Computed values

cubic PbS(100) on a rhombohedral CrCl3(0001) substrate by r2SCAN+rVV10 -> interfacial work of separation 0.286 J/m^2, shortest distance across the interface 3.67 Å, interfacial dipole shift -0.383 eV
hexagonal NbSe2(0001) on a monoclinic ZrO2(110) substrate by r2SCAN+rVV10 (remark: this method failed a lab check: work of separation) -> interfacial work of separation 0.450 J/m^2
tetragonal TiAl(110) on an orthorhombic AgCuS(010) substrate by r2SCAN+rVV10 (remark: this method failed a lab check: work of separation) -> interfacial work of separation 2.33 J/m^2
Fm-3m KF(100) on Fm-3m LiCl(100) by r2SCAN+rVV10 -> interfacial work of separation 0.358 J/m^2, shortest distance across the interface 2.69 Å, interfacial dipole shift -2.05 eV
F-43m InP(110) on P42/nmc HfO2(001), fit 2 by r2SCAN+rVV10 -> interfacial work of separation 0.608 J/m^2, shortest distance across the interface 2.18 Å, interfacial dipole shift -0.396 eV
Im-3m Cs(110) on Fm-3m Au(111), fit 3 by r2SCAN+rVV10 -> interfacial work of separation 1.14 J/m^2, shortest distance across the interface 3.31 Å, interfacial contact potential -3.10 eV
orthorhombic LiC(011) on a tetragonal CuGaS2(110) substrate by r2SCAN+rVV10 -> interfacial work of separation 0.951 J/m^2, shortest distance across the interface 1.92 Å, interfacial dipole shift -2.30 eV
cubic SrPd2(100) on a hexagonal Zr5Ge3(10-10) substrate, fit 2 by r2SCAN+rVV10 -> interfacial work of separation 2.81 J/m^2, shortest distance across the interface 2.49 Å, interfacial contact potential 0.267 eV